First-principles data

## Rh_6 adsorbed on NH-for-N substituted TiN(111) (the next N layer fully replaced by NH), no reaction with the surface
r²SCAN+rVV10 results
remark: this method missed its lab check; a lower flat form between the capping groups may have been missed; rests on an intact structure that is metastable against reacting with the surface; an idealized termination
energy of the heaped or upright form less the flat-lying form: -2.54 eV